Computed values

orthorhombic Y₂ZrScP₂ in Immm, biaxially strained by +1.6% in the (001) plane by r²SCAN+D3(BJ) => density of states within about 0.2 eV of the Fermi level 1.073 states/eV per atom, energy relative to the unstrained cell 5.552 meV/atom, mean in-plane stress, positive in tension 2.645 GPa
pyrochlore calcium pyrotantalate by r2SCAN meta-GGA => lattice constant a 10.43 Å, density 6.483 g/cm³, mean distance to the nearest neighbour 2.051 Å; vs experimental value: a = 10.42 Å (pyrochlore)
cubic HfIrCu₄ in F4̄3m by WC => calculated band gap 0.00 eV
B2 rhodium aluminide in Pm3̄m by PET-OMAD-S (machine-learned potential) => shear modulus (Hill average) 99.10 GPa, Young's modulus (Hill average) 253.3 GPa, elastic constant C11 299.4 GPa, elastic constant C12 135.8 GPa, elastic constant C44 112.7 GPa, Poisson's ratio (Hill average) 0.278